Relaxed structures from a DFT study of one Xe atom in amorphous SiO2 of ordinary density, built by bond switching

They can include metastable forms, forms that only their symmetry keeps from distorting, and reference structures, such as a clean host or a free molecule. Many lattices were held, and may come from another functional. Learned potentials proposed many of the starting structures, and made any amorphous part.

A cell of the film with one added Xe (72 O, 36 Si and 1 Xe atoms), relaxed in r2SCAN+rVV10:
109
Lattice="11.4736 -0.0579 0.1384 -0.0578 11.8644 0.1829 0.1383 0.1832 11.6445" pbc="T T T"
O 4.349 7.373 0.327
O 5.967 10.319 0.267
O 9.34 9.68 0.512
Si 4.918 3.172 0.717
O 9.474 4.323 0.726
Xe 1.431 5.287 0.657
O 6.491 2.841 0.774
Si 0.617 1.039 0.874
O 11.276 2.36 0.892
O 11.049 11.586 0.951
O 8.773 1.793 1.064
O 4.787 4.654 1.368
Si 9.884 2.928 1.453
O 4.081 2.092 1.6
O 2.188 8.371 1.59
Si 10.242 10.376 1.647
Si 3.733 7.922 1.702
Si 5.711 10.261 1.857
O 4.528 9.234 2.182
O 11.264 9.26 2.205
O 1.26 0.853 2.327
O 5.357 11.746 2.342
Si 1.2 8.95 2.736
O 6.986 9.722 2.67
Si 4.603 1.11 2.788
Si 4.87 5.44 2.793
O 3.874 6.706 2.769
O 9.293 10.902 2.865
O 10.12 3.217 3.011
O 6.359 6.025 3.17
O 1.872 10.276 3.372
O 3.398 0.558 3.71
O 5.625 1.961 3.695
O 8.915 5.439 3.71
Si 8.184 10.023 3.679
Si 1.843 11.855 3.711
O 1.022 7.786 3.837
O 4.471 4.373 3.965
Si 10.101 4.4 4.098
O 8.893 8.622 4.126
O 11.465 5.276 4.2
Si 7.417 5.499 4.287
Si 5.505 3.287 4.603
O 6.96 3.984 4.656
Si 0.407 6.694 4.84
O 1.032 0.215 4.867
O 7.655 10.69 5.081
O 10.832 9.937 5.272
O 9.828 3.64 5.489
Si 9.81 8.68 5.471
O 9.985 0.549 5.662
O 7.46 6.319 5.699
O 10.564 7.284 5.696
O 1.439 6.354 6.018
Si 11.187 11.373 5.956
O 5.049 2.824 6.076
O 7.424 1.765 6.353
Si 8.835 1.027 6.728
O 8.851 9.033 6.733
Si 7.762 10.228 6.661
O 5.312 0.303 6.817
Si 5.913 1.789 6.971
Si 9.777 3.651 7.094
Si 7.473 5.793 7.239
O 6.343 9.795 7.292
O 0.114 11.087 7.337
O 3.641 6.358 7.354
O 8.582 4.648 7.531
Si 2.056 6.668 7.464
O 11.226 4.104 7.617
O 6.011 5.2 7.574
O 8.296 11.485 7.557
O 9.541 2.142 7.666
O 3.784 10.181 7.719
O 1.945 8.237 7.846
Si 5.24 10.834 7.903
O 7.76 7.011 8.244
Si 4.592 5.457 8.282
O 5.736 2.228 8.537
O 3.855 4.051 8.496
O 1.348 5.8 8.646
Si 2.822 9.313 8.68
Si 0.355 4.548 8.928
Si 0.401 11.113 8.92
O 0.646 0.805 9.116
O 3.196 1.66 9.183
Si 4.385 2.754 9.287
O 1.744 10.31 9.353
O 5.595 11.215 9.446
O 1.147 3.313 9.609
O 4.768 6.152 9.734
O 3.832 8.617 9.738
Si 1.701 1.802 9.806
Si 7.862 7.286 9.83
O 10.64 10.392 9.834
O 10.539 4.902 9.962
O 9.115 8.256 10.113
O 8.043 10.616 10.111
O 6.47 7.993 10.308
Si 4.892 7.605 10.426
O 8.415 3.259 10.454
Si 9.344 9.789 10.55
O 8.146 5.889 10.608
Si 6.694 11.298 10.634
O 4.611 3.21 10.819
Si 9.181 4.666 10.808
O 7.131 0.949 10.89
O 1.865 1.348 11.356
Si 7.766 2.256 11.578

A cell of the film with one added Xe (72 O, 36 Si and 1 Xe atoms), relaxed in r2SCAN+rVV10:
109
Lattice="11.4736 -0.0579 0.1384 -0.0578 11.8644 0.1829 0.1383 0.1832 11.6445" pbc="T T T"
O 6.014 10.337 0.243
O 4.348 7.337 0.298
O 9.338 9.717 0.477
Si 4.965 3.179 0.731
O 6.538 2.85 0.804
O 9.497 4.363 0.843
Si 0.63 1.068 0.878
O 11.339 2.425 0.936
O 11.021 11.64 0.979
O 8.831 1.814 1.112
O 4.817 4.666 1.364
Si 9.935 2.95 1.522
O 4.122 2.101 1.614
O 2.15 8.234 1.553
Si 10.231 10.393 1.631
Si 3.725 7.894 1.664
Si 5.705 10.253 1.822
O 4.475 9.256 2.084
O 11.259 9.264 2.157
O 1.304 0.848 2.312
O 5.397 11.747 2.314
Si 1.19 8.906 2.674
O 6.943 9.675 2.67
Si 4.634 1.092 2.784
Si 4.933 5.456 2.786
O 3.93 6.716 2.764
O 9.262 10.87 2.853
O 10.168 3.189 3.09
O 6.425 6.042 3.158
O 1.926 10.23 3.236
Si 1.883 11.788 3.648
O 3.435 0.487 3.678
O 5.638 1.928 3.724
O 8.99 5.456 3.705
Si 8.154 9.99 3.663
O 0.99 7.815 3.842
O 4.558 4.384 3.959
Si 10.155 4.409 4.136
O 0.05 5.34 4.063
O 8.858 8.587 4.11
Si 7.485 5.497 4.265
Si 5.589 3.288 4.583
O 7.057 3.957 4.567
Si 0.4 6.713 4.848
O 1.006 11.923 4.986
O 7.644 10.674 5.066
O 10.788 9.888 5.288
Si 9.761 8.637 5.465
O 10.051 0.546 5.642
O 9.878 3.704 5.553
O 7.514 6.28 5.699
O 10.52 7.245 5.683
Xe 1.966 2.967 5.763
Si 11.21 11.317 5.937
O 5.184 2.896 6.088
O 1.41 6.428 6.055
O 7.505 1.772 6.367
Si 7.758 10.226 6.65
Si 8.911 1.014 6.719
O 8.794 8.985 6.72
O 5.354 0.362 6.815
Si 5.995 1.831 6.986
Si 9.773 3.658 7.155
Si 7.478 5.771 7.244
O 3.629 6.363 7.33
O 6.339 9.839 7.308
O 0.163 11.073 7.322
O 5.992 5.232 7.529
Si 2.059 6.713 7.49
O 8.359 11.465 7.524
O 8.513 4.573 7.575
O 9.622 2.118 7.67
O 3.79 10.266 7.734
O 11.147 4.208 7.757
O 1.987 8.282 7.875
Si 5.256 10.901 7.912
Si 4.591 5.479 8.26
O 7.788 6.969 8.267
O 3.883 4.067 8.515
O 5.792 2.266 8.55
O 1.378 5.849 8.691
Si 2.857 9.369 8.699
Si 0.437 11.151 8.906
Si 0.379 4.613 9.022
O 0.689 0.853 9.061
O 3.238 1.686 9.202
Si 4.433 2.776 9.299
O 1.768 10.349 9.381
O 5.622 11.295 9.449
O 1.19 3.357 9.645
O 4.789 6.193 9.695
O 3.895 8.681 9.736
Si 1.731 1.833 9.799
Si 7.903 7.298 9.841
O 10.664 10.453 9.823
O 10.638 4.989 10.14
O 9.148 8.295 10.068
O 8.062 10.647 10.066
O 6.509 8.004 10.318
Si 4.927 7.629 10.41
O 8.501 3.31 10.523
Si 9.364 9.828 10.514
Si 6.736 11.343 10.627
O 8.208 5.939 10.679
O 4.667 3.219 10.832
O 7.211 0.98 10.907
Si 9.244 4.724 10.916
O 1.856 1.342 11.34
Si 7.834 2.283 11.617

A cell of the film with one added Xe (72 O, 36 Si and 1 Xe atoms), relaxed in r2SCAN+rVV10:
109
Lattice="11.4736 -0.0579 0.1384 -0.0578 11.8644 0.1829 0.1383 0.1832 11.6445" pbc="T T T"
O 4.186 7.16 0.241
O 6.072 10.313 0.299
O 9.315 9.669 0.5
Si 4.956 3.087 0.718
O 6.54 2.821 0.793
O 9.536 4.346 0.772
Si 0.605 1.025 0.895
O 11.352 2.4 0.92
O 10.963 11.619 1.027
O 8.842 1.808 1.101
O 4.766 4.559 1.367
Si 9.949 2.946 1.487
O 4.136 1.971 1.571
Si 3.635 7.783 1.609
O 2.084 8.231 1.567
Si 10.174 10.365 1.67
Si 5.687 10.145 1.848
O 4.471 9.111 1.954
O 11.216 9.262 2.221
O 1.271 0.836 2.336
O 5.319 11.599 2.411
O 3.802 6.59 2.699
Si 1.16 8.912 2.714
O 6.893 9.561 2.74
Si 4.616 1.018 2.8
Si 4.837 5.359 2.781
O 9.174 10.825 2.874
O 10.159 3.201 3.052
O 6.312 5.977 3.181
O 1.894 10.241 3.278
O 3.394 0.521 3.73
O 5.641 1.888 3.688
O 8.891 5.405 3.698
Si 8.104 9.927 3.719
Si 1.851 11.804 3.694
O 0.986 7.812 3.879
O 4.452 4.291 3.957
Si 10.101 4.404 4.113
O 11.453 5.296 4.186
O 8.85 8.55 4.173
Si 7.394 5.458 4.285
Si 5.505 3.219 4.589
O 6.951 3.936 4.639
O 1.044 0.117 4.858
Si 0.39 6.692 4.861
Xe 4.482 8.582 5.148
O 7.598 10.61 5.128
O 10.784 9.9 5.277
O 9.848 3.669 5.521
Si 9.777 8.638 5.509
O 10.016 0.537 5.657
O 7.47 6.265 5.705
O 10.545 7.251 5.741
O 1.422 6.33 6.031
Si 11.186 11.322 5.956
O 5.057 2.762 6.065
O 7.458 1.757 6.341
Si 8.867 1.017 6.72
Si 7.756 10.201 6.723
O 5.377 0.265 6.831
O 8.835 8.994 6.783
Si 5.951 1.762 6.966
Si 9.807 3.645 7.125
Si 7.472 5.743 7.248
O 3.643 6.239 7.302
O 0.12 11.024 7.334
O 6.023 5.084 7.515
Si 2.082 6.624 7.461
O 6.379 9.792 7.461
O 8.621 4.648 7.578
O 8.334 11.478 7.555
O 9.566 2.128 7.668
O 11.257 4.075 7.666
O 2.027 8.201 7.825
O 3.779 10.262 7.818
Si 5.259 10.856 7.994
Si 4.609 5.359 8.227
O 7.668 6.963 8.275
O 5.774 2.194 8.532
O 3.864 3.969 8.494
O 1.393 5.777 8.671
Si 2.841 9.292 8.701
Si 0.406 11.072 8.917
Si 0.407 4.521 8.966
O 0.679 0.77 9.077
O 3.225 1.591 9.213
Si 4.416 2.686 9.291
O 1.715 10.229 9.381
O 5.59 11.282 9.527
O 1.196 3.278 9.644
O 4.824 6.095 9.646
O 3.88 8.581 9.715
Si 1.721 1.749 9.813
O 10.637 10.388 9.844
Si 7.848 7.254 9.854
O 10.62 4.903 10.022
O 9.097 8.245 10.085
O 8.045 10.604 10.073
Si 4.885 7.514 10.4
O 6.462 7.923 10.405
O 8.495 3.259 10.493
Si 9.334 9.773 10.537
O 8.201 5.875 10.631
Si 6.741 11.313 10.666
O 4.662 3.14 10.818
Si 9.251 4.672 10.85
O 7.223 0.948 10.921
O 1.834 1.255 11.355
Si 7.84 2.258 11.612
